Computed values

[r²SCAN+rVV10] CrBi3As (P3): energy of formation = -0.06 eV/atom
[r2SCAN] V14Mn11C10 (I4/m): energy of formation = -0.39 eV/atom
[r2SCAN] Fe4Ru3Ga (R-3m): energy of formation = -0.07 eV/atom
[r2SCAN] VWCu2 (P21/m): energy of formation = -0.01 eV/atom
[r²SCAN+rVV10] NbFe2C2 (P-1): energy of formation = 0.15 eV/atom
[r²SCAN+rVV10] Sc2Te2Se (P-1): energy of formation = -1.60 eV/atom
[r2SCAN] Ti2SiN4 (R-3): energy of formation = -1.40 eV/atom
[HSE06] Rb2MnBrCl6 (C2/m): energy of formation = -1.37 eV/atom